With B2GP-PLYP-D3(BJ)//ωB97X-D3(BJ), we obtain for the reaction GeHI(g) + e⁻ → GeI⁺(g) + H(g) + 2e⁻ (remark: not checked against measurements) a minimum energy thermochemically required for the reaction at 0 K of 9.80 eV.

Calculations on the gas-phase reaction Si(vinyl)(OMe)3 → SiH(OMe)3 + C2H2 with transition-state theory on ωB97M(2)//PBE0-D3(BJ) (remark: not checked against measurements) yield a log10 of the first-order rate coefficient at the high-pressure limit, in s⁻¹, at 200 °C of -29.5, a log10 of the first-order rate coefficient at the high-pressure limit, in s⁻¹, at 300 °C of -22.0 and a log10 of the first-order rate coefficient at the high-pressure limit, in s⁻¹, at 400 °C of -16.7.